Calculated properties

Within HSE06+D3(BJ), NbReS3Se in P3m1 is found to have a V/N of 17.5 Å³ per atom.
Within HSE, CoMn3B2 in Fmm2 is found to have a DOS within ~0.2 eV of EF of 0.162 states/eV per atom, a degree of spin polarisation around EF of 40.86 % and a largest single-site spin moment (m_max) of 3.637 μ_B.
CaAgAuIn in F-43m was studied in MACE-MPA-0 (machine-learned potential), where its V/N equals 21.9 Å³ per atom.
SrLa2HfO6 in R-3 was studied in r2SCAN+rVV10, where its formation energy equals -3.63 eV per atom.